Computed values

Zr5ZnSb3 (No. 193) by DFT-r2SCAN -> bulk modulus 122 GPa